DFT results

bare W(110), C atom (in C8H22MoN4; bonded to 2 H and N, and to W of the surface) of reacted Mo(NMe2)4 (split into C8H22MoN4 (on W) and 2 × H (on W)), coverage 0.88 per nm²; r2SCAN+rVV10 (remark: other products may be lower); shortest C–H bond length 1.08 Å; maximum C–H bond length 1.10 Å; r(C-N) 1.46 Å; bond length between adsorbate C and surface W 2.26 Å; height above the topmost non-hydrogen atom of the adsorbate-free surface 2.2 Å
a-InGaZnO₄ (6.9 OH/nm²), C atom (bonded to 3 H and N; C-N 1.47 Å; one of 5 alike) of intact adsorbed ZrCp(NMe2)3, surface coverage 0.86 nm⁻²; r2SCAN+rVV10 (remark: one small patch, and a learned potential made the glass; the surface is metastable, as it has a lower form; at best metastable, as a reacted form is lower); shortest C–H bond length 1.09 Å; maximum C–H bond length 1.10 Å; height above the topmost non-hydrogen atom of the adsorbate-free surface 0.7 Å
Ir(111) with one fcc-bound O atom per four top-layer Ir atoms (2×2 periodicity), C atom (bonded to 3 H and C; one of 3 alike) of intact adsorbed GaEt3, surface coverage 0.98 nm⁻²; r2SCAN+rVV10 (remark: at best metastable, as a reacted form is lower); shortest C–H bond length 1.09 Å; maximum C–H bond length 1.14 Å; r(C-C) 1.51 Å; height above the topmost non-hydrogen atom of the adsorbate-free surface 1.8 Å
bare, unpassivated NiSi(010) (space group No. 62, Pnma setting, b shortest), C atom (bonded to 3 H and C; 3.0 Å above the adsorbate-free surface's top heavy atom; one of 2 alike) of intact adsorbed AlEt3, surface coverage 0.89 nm⁻²; r2SCAN+rVV10 (remark: the thin slab distorts; the surface is metastable, as it has a lower form; at best metastable, as a reacted form is lower); shortest C–H bond length 1.09 Å; maximum C–H bond length 1.10 Å; r(C-C) 1.53 Å
amorphous Al2O3 with 7.2 OH per nm², C atom (bonded to 3 H and C; C-C 1.48 Å) of intact adsorbed acetone, coverage 0.90 per nm²; r2SCAN+rVV10 (remark: one small patch, and a learned potential made the glass; the surface is metastable, as it has a lower form); shortest C–H bond length 1.09 Å; maximum C–H bond length 1.11 Å; height above the topmost non-hydrogen atom of the adsorbate-free surface 1.2 Å
clean (110) surface of NiAl, C atom (bonded to 3 H, and to Al and 2 Ni of the surface) of intact adsorbed CH3, surface coverage 1.08 nm⁻²; r2SCAN+rVV10; shortest C–H bond length 1.10 Å; maximum C–H bond length 1.11 Å; bond length between adsorbate C and surface Al 2.16 Å; minimum C–Ni bond distance to the substrate 2.24 Å; max. C-Ni bond length (adsorbate-substrate) 2.25 Å; height above the topmost non-hydrogen atom of the adsorbate-free surface 1.6 Å
Ru(0001) (clean surface), C atom (bonded to 3 H and N; one of 6 alike) of intact adsorbed Al(NMe2)3, surface coverage 0.99 nm⁻²; r2SCAN+rVV10; shortest C–H bond length 1.08 Å; maximum C–H bond length 1.10 Å; r(C-N) 1.47 Å; height above the topmost non-hydrogen atom of the adsorbate-free surface 2.9 Å
a-HfO₂ (6.7 OH/nm²), C atom (bonded to 3 H and Al; C-Al 1.95 Å) of intact adsorbed AlMe2Cl, surface coverage 0.84 nm⁻²; r2SCAN+rVV10 (remark: one small patch, and a learned potential made the glass); shortest C–H bond length 1.09 Å; maximum C–H bond length 1.10 Å; height above the topmost non-hydrogen atom of the adsorbate-free surface 1.9 Å